Simulation summary

Compound & Symmetry & Method & Result & experimental value \\
\hline
Li2Be2O3 & Pnnm & r²SCAN & formation energy -2.51 eV/atom & - \\
ZrOs2 & P63/mmc & r²SCAN & formation energy -0.43 eV/atom & - \\
PtSeS & P3m1 & HSE & calculated band gap 0.55 eV & - \\
CsTlTa2O6 & P4mm & GGA-PBEsol & net magnetic moment 0.00 μB/atom & - \\
Cd2AsCl2 & P21/c & r²SCAN & net magnetic moment 0.00 μB/atom & - \\
cobalt(II,III) oxide (Co3O4) & Imma & r²SCAN & net magnetic moment 0.00 μB/atom & - \\
Li2Mn3O(BO3)2 & Cc & r²SCAN & largest atomic moment 3.87 μB; magnetisation 0.00 T; lead of parallel spins over the best other order -152 meV per magnetic atom & - \\
A15 Zr3Sn & - & r²SCAN & bulk modulus 106 GPa & - \\
Bi2O3 & P213 & HSE & calculated band gap 3.87 eV & Bi2O3 (α): band gap 2.85 eV (indirect) \\
Sr2TmNbO6 & Imm2 & r²SCAN & density 6.23 g/cm³; energy above competing phases 52 meV/atom & - \\
Cu3S8 & R-3 & r²SCAN+rVV10 & volume 17.0 Å³/atom & - \\
tetragonal CsAgCl2 & - & HSE & calculated least direct gap 4.12 eV & - \\